{"compound": "NbCu2", "space_group": "P6/mmm", "system": "no spin", "method": "r²SCAN", "cell volume per atom [Å3/atom]": 13.5}
{"compound": "V3PdSb3", "space_group": "#8", "method": "r2SCAN+rVV10", "calculated band gap Eg [eV]": 0.00}
{"compound": "La2ZnNiS6", "space_group": "#7", "method": "r2SCAN+rVV10", "mass density [g/cc]": 4.77, "decomposition energy ΔEd (compound minus competing phases) [meV atom⁻¹]": 108, "cohesive energy (E_coh) [eV/atom]": 4.85, "density of states at the Fermi level [per eV per atom]": 0.11}
{"compound": "YSiBO5", "space_group": "#15", "method": "r²SCAN", "net magnetization [Bohr magnetons per atom]": 0.00}
{"compound": "Ca2OSe", "space_group": "#12", "method": "r²SCAN", "net magnetization [Bohr magnetons per atom]": 0.00}
{"compound": "MnTaNb2S6", "space_group": "Cmcm", "method": "r2SCAN+rVV10", "mass density [g/cc]": 5.64, "decomposition energy ΔEd (compound minus competing phases) [meV atom⁻¹]": 38, "cohesive energy (E_coh) [eV/atom]": 5.67, "density of states at the Fermi level [per eV per atom]": 0.32}
{"compound": "Mn3O2(OH)2", "space_group": "#199", "method": "r2SCAN+U", "calculated band gap Eg [eV]": 1.34}
{"compound": "NbWS4", "space_group": "#187", "method": "r²SCAN", "cell volume per atom [Å3/atom]": 19.8}
{"compound": "Mo2CoAs3", "space_group": "#187", "method": "r2SCAN+rVV10", "E_form [eV/atom]": -0.28}
{"compound": "Y4RuCd (331) surface", "space_group": "#216", "method": "r²SCAN", "surface formation energy [J/m²]": 1.14}
{"compound": "HfSnF8", "space_group": "Cmmm", "method": "r²SCAN", "remark": "the crystal is unstable", "energy cost of F2 loss [eV per molecule]": 4.09}
{"compound": "CuAlSnGeAs4", "space_group": "#82", "method": "HSE06 with spin-orbit coupling", "difference between the direct and fundamental band gaps (HSE06+SOC) [eV]": 0.00, "SOC-induced band gap narrowing (HSE06) [eV]": 0.09}